First-principles data

r2SCAN run on SrRuFeO6 [P312], (11-20) facet, 10.1 Å thick finished: electron affinity = 5.56 eV
r²SCAN+rVV10 run on SrPdF6 [R-3m], (11-20) facet, 10.9 Å thick finished: electron affinity = 6.71 eV